{"compound": "Ge5Si11", "space_group": "P1", "method": "DFT-r2SCAN", "remark": "signs depend on the cell's orientation", "piezoelectric stress coefficient (e31) [C/m²]": 0.00, "piezoelectric stress coefficient (e32) [C/m²]": 0.00, "piezoelectric stress coefficient (e33) [C/m²]": 0.00, "piezoelectric stress coefficient (e34) [C/m²]": 0.00, "piezoelectric stress coefficient (e35) [C/m²]": 0.00, "piezoelectric stress coefficient (e36) [C/m²]": 0.00}
{"compound": "Mg2Ir5AlB2", "space_group": "P4/mbm", "system": "holes", "method": "r2SCAN with spin–orbit coupling", "remark": "The undoped crystal's own electrons and holes change the coefficient by 10 μV/K or more up to 10²¹ per cm³ at 300 K, up to 10²¹ at 600 K and up to 10²¹ at 900 K, and the second set's often at heavier doping and lower temperature too. Those values hang on the overlap, and on giving electrons and holes the same relaxation time. r2SCAN can close a real gap", "Seebeck coefficient at 600 K (doping 1e+18 per cm³) [μV/K]": 9, "Seebeck coefficient at 600 K (doping 1e+19 per cm³) [μV/K]": 9, "Seebeck coefficient at 600 K (doping 1e+20 per cm³) [μV/K]": 9, "Seebeck coefficient at 600 K (doping 1e+21 per cm³) [μV/K]": 8}
{"compound": "KFe2S3", "space_group": "Cmcm", "method": "r2SCAN and HSE06", "static dielectric constant": 9.9}
{"compound": "BaSrGeO4", "space_group": "P212121", "method": "DFT-r2SCAN", "elastic constant (C11) [GPa]": 143, "elastic constant (C12) [GPa]": 39.9, "elastic constant (C13) [GPa]": 47.6, "elastic constant (C22) [GPa]": 153, "elastic constant (C23) [GPa]": 49.2, "elastic constant (C33) [GPa]": 149}
{"compound": "Cs3Fe2F9", "space_group": "P63/mmc", "method": "r2SCAN+U", "mean phonon frequency (Cs) [cm-1]": 63, "mean phonon frequency (Fe) [cm-1]": 272, "mean phonon frequency (F) [cm-1]": 264}
{"compound": "4H-SnS2", "space_group": "P63mc", "method": "r2SCAN+rVV10 and r2SCAN", "elastic constant (C11) [GPa]": 135, "elastic constant (C12) [GPa]": 35.8, "elastic constant (C13) [GPa]": 11.0, "elastic constant (C33) [GPa]": 28.5, "elastic constant (C44) [GPa]": 9.6}
{"compound": "BaCu2As2", "space_group": "I4/mmm", "method": "DFT-r2SCAN", "electron phonon coupling lambda": 1.19, "three lowest branches share of lambda [%]": 63, "superconducting temperature [K]": 5.6, "superconducting temperature anisotropic [K]": 6.4, "superconducting temperature by McMillan's formula [K]": 5.7, "superconducting temperature by Allen and Dynes formula [K]": 6.2}
{"compound": "CaPb2UO6", "space_group": "P21/c", "method": "DFT-r2SCAN", "strongest infrared line [cm-1]": 454, "strongest infrared line's intensity [km/mol]": 1164, "total infrared intensity [km/mol]": 9113, "highest polar longitudinal frequency [cm-1]": 649}
{"compound": "NaCu2(SeO4)2(OH)2", "space_group": "C2/m", "method": "DFT-r2SCAN", "rms displacement at 298 K (O, a) [Å]": 0.126, "rms displacement at 298 K (O, b) [Å]": 0.121, "rms displacement at 298 K (O, c) [Å]": 0.133}
{"compound": "half-Heusler TiNiSn", "space_group": "F-43m", "method": "DFT-r2SCAN", "remark": "signs depend on the cell's orientation", "ions' part of the Pockels coefficient (r41) [pm/V]": -0.73}
{"compound": "BaLa2Ta2N6", "space_group": "I4/mmm", "system": "at T = 300 K", "method": "DFT-r2SCAN", "lattice thermal conductivity [W/(m K)]": 5.4, "isotopically pure lattice thermal conductivity [W/(m K)]": 5.4, "lattice thermal conductivity in 100 nm grains [W/(m K)]": 4.3, "lattice thermal diffusivity [mm²/s]": 2.6, "isochoric heat capacity [MJ/(m³ K)]": 2.09, "heat capacity weighted anharmonic linewidth percent of frequency": 3.0}
{"compound": "MgSe2O5", "space_group": "Pbcn", "method": "DFT-r2SCAN", "remark": "without LO-TO splitting", "highest zone-center phonon frequency [cm⁻¹]": 910}